{"formula": "thermal ALD of HfSi on Si-terminated HfSi(210) (axes b < c < a) from HfBr4, then SiH3N(CH3)2", "case": "doses: 10 Pa for 2 s then 100 Pa for 10 s, with 5 s purges", "xc": "a mean-field microkinetic model on optB88-vdW//rev-vdW-DF2 (worse than guessing on published processes)", "remark": "this model missed its lab check; saturation is unsure, as dense layers rebuild the surface; no growth of HfSi, with solid SiC favoured; that may be false, as this functional puts deposition too far uphill", "net Hf growth per cycle (300 °C) [atoms/nm²]": 0.00, "net Si growth per cycle (300 °C) [atoms/nm²]": 0.00, "net Hf growth per cycle (400 °C) [atoms/nm²]": 0.00, "net Si growth per cycle (400 °C) [atoms/nm²]": 0.0058}
{"formula": "thermal ALD of HfN on Hf/N-terminated HfN(100) from Hf(N(CH3)2)3Cp, then N2H4", "case": "doses: 10 Pa for 2 s then 100 Pa for 10 s, with 5 s purges", "xc": "a mean-field microkinetic model on r²SCAN+rVV10//rev-vdW-DF2 (worse than guessing on published processes)", "remark": "this model missed its lab check; the model lacks some of a nitride's states, so a lack of growth may be false; growth from the precursor alone may be false; the model has no sink for the precursor's carbon, so any that stays limits growth; saturation is unsure, as dense layers rebuild the surface; no growth of HfN; that may be false, as this functional puts deposition too far uphill", "net Hf growth per cycle (100 °C) [atoms/nm²]": 0.00, "net N growth per cycle (100 °C) [atoms/nm²]": 0.00, "net Hf growth per cycle (300 °C) [atoms/nm²]": 0.012, "net N growth per cycle (300 °C) [atoms/nm²]": 0.017}